DFT results

formula; symmetry; system; theory; remark; result
RuIr; P4/mmm; (110) surface, 5.7 Å film; PBE; -; N(E) within ~0.2 eV of E_F 1.442 states/eV per atom
Sn3Ge2SiN8; Pm; V substituting for Sn (site 1 of 3), 16.7% V; r2SCAN0; -; "computed energy separation between the highest filled and lowest empty states 3.078 eV; net magnetic moment of the simulation cell (spin only) 1 μ_B; largest single-site spin moment (m_max) 0.993 μ_B"
Ru2TaTi; Fm-3m, no. 225; (110)-oriented surface, 6.6 Å film; PBE; -; vacuum work function 4.55 eV
ordered NiGe0.5Si0.5; P21, no. 4; (001)-oriented surface, 9.2 Å film; r2SCAN+rVV10; doubtful: it includes the strain energy of another functional's geometry; γ_surf 1.00 J m⁻²
2H-S2Sn; P-3m1, no. 164; atomically thin sheet, 3 layers; PBE+D3; -; energy of cleavage 0.29 J m⁻²
zinc-blende AlP; -; (110)-oriented surface, 7.8 Å film; PBE+D3(BJ); -; valence band maximum below the vacuum level 5.76 eV
ordered TaSnSe3.5S0.5; -; atomically thin sheet; WC; doubtful; vacuum work function 5.20 eV
CoNi2Pt2; Imm2, no. 44; -; PBEsol; -; E_form -0.03 eV/atom
ScTaRuFe; P4mm; -; PBEsol; without LO-TO splitting; highest-frequency Γ mode without LO–TO splitting 299 cm^-1
Ni3S4; I41/amd, no. 141; -; r2SCAN; -; N(E) within ~0.4 eV of E_F 0.581 states/eV per atom
CdNiS2; P3m1, no. 156; -; PBE; -; "a-axis length 3.878 Å; c 6.416 Å"
α-Ge3N4; -; substitutional C on the N site (site 4 of 4), 1 in 16; HSE06@PBE; doubtful; computed widest band gap in the vicinity of the Fermi level 2.473 eV